Calculated properties

Calculations on tetragonal AlH8PO8 (I-4c2) with r²SCAN+rVV10 yield a formation energy per atom of -1.61 eV atom⁻¹.
With DFT (PBE), we obtain for orthorhombic CuTa3S6 (Cmc21) (nonmagnetic calculation) a formation energy per atom of -1.00 eV atom⁻¹.
With DFT (r2SCAN), we obtain for MoSi2N4 (R3m) a formation energy per atom of -1.10 eV atom⁻¹.
With DFT (r2SCAN), we obtain for tetragonal LiTaNi2Sb2 (I-42d) a formation energy per atom of -0.49 eV atom⁻¹.
With DFT (r2SCAN), we obtain for tetragonal BaGe2P2 (I41/amd) a formation energy per atom of -0.54 eV atom⁻¹.
With DFT (r2SCAN), we obtain for rhombohedral Rb3CaAsI2 (R3m) a formation energy per atom of -1.32 eV atom⁻¹.
With HSE06+D3, we obtain for TaBS (P-3m1) a formation energy per atom of -1.09 eV atom⁻¹.
With DFT (PBE), we obtain for orthorhombic YH2 (Cmce) a formation energy per atom of -0.56 eV atom⁻¹. Experimentally, YH2 (Fm-3m) has a formation enthalpy of -226 kJ/mol (from hydrogen-saturated metal and H2 gas, van't Hoff plot).
With DFT (PBE), we obtain for Sc3Pd2Pt4Ga3 (P-3m1) (no spin) a formation energy per atom of -0.94 eV atom⁻¹.
With DFT (PBE), we obtain for CaRh2Al2 (P-3m1) a formation energy per atom of -0.48 eV atom⁻¹.
Calculations on tetragonal FeO (I41/acd) with r²SCAN+U yield a formation energy per atom of -1.43 eV atom⁻¹. In experiments on FeO (wustite, Fm-3m), the formation enthalpy is -63.7 kcal/mol (298 K).
Calculations on rhombohedral NiZrF6 (R-3) with DFT (r2SCAN) yield a formation energy per atom of -3.35 eV atom⁻¹.
Calculations on SrCaAu2Si2 (P-6m2) with DFT (r2SCAN) yield a formation energy per atom of -0.71 eV atom⁻¹.
With DFT (PBEsol), we obtain for AcBC2N2 (C2/c) a formation energy per atom of -0.28 eV atom⁻¹.
With DFT (r2SCAN), we obtain for tetragonal Lu2Co2Sn (P4/mbm) a formation energy per atom of -0.34 eV atom⁻¹.
Calculations on RbMn4O8 (C2/m) with DFT (r2SCAN) yield a formation energy per atom of -2.07 eV atom⁻¹.
Calculations on hexagonal Ta2V3Si (P63/mmc) with DFT (r2SCAN) yield a formation energy per atom of -0.37 eV atom⁻¹.
With DFT (r2SCAN), we obtain for trigonal ScBe2C2 (P-3m1) a formation energy per atom of -0.34 eV atom⁻¹.
With optB86b-vdW, we obtain for orthorhombic Ti2CuAg (Pmma) a formation energy per atom of -0.05 eV atom⁻¹.
With DFT (r2SCAN), we obtain for orthorhombic Fe2Ni2ZnB4 (Immm) a formation energy per atom of -0.21 eV atom⁻¹.
Calculations on rhombohedral Li2Rh5Zn2Ga (R-3m) with DFT (r2SCAN) yield a formation energy per atom of -0.39 eV atom⁻¹.
With DFT (r2SCAN), we obtain for hexagonal MgNiB (P6222) a formation energy per atom of -0.16 eV atom⁻¹.
Calculations on Th2PaO6 (I4/mmm) with DFT (r2SCAN) yield a formation energy per atom of -4.06 eV atom⁻¹.
Calculations on monoclinic SbAs3TeS5 (P21) with r²SCAN+D4 yield a formation energy per atom of -0.15 eV atom⁻¹.